With r2SCAN meta-GGA, we obtain for a V_{Ti}[0] center (site 4 of 5) in Ti12PtIn3 (#123) (cell size N_atoms = 32) an electronic density of states near the Fermi level (within about 0.4 eV) of 1.303 states/eV per atom. With HSE06 hybrid DFT, we obtain for a La_{Sr} center in SrPt2Si (#153) (1 in every 9 substituted) an electronic density of states near the Fermi level (within about 0.4 eV) of 0.316 states/eV per atom. Calculations on a V_{Ga}[0] center (8-fold site) in Ca2Au4AgGa3 (#115) (cell size N_atoms = 30) with r2SCAN meta-GGA yield an electronic density of states near the Fermi level (within about 0.4 eV) of 0.376 states/eV per atom. With DFT (PBEsol), we obtain for a S_{Sb} center in Sc4AsSbBi2 (#10) (1 in every 4 substituted) an electronic density of states near the Fermi level (within about 0.4 eV) of 0.313 states/eV per atom.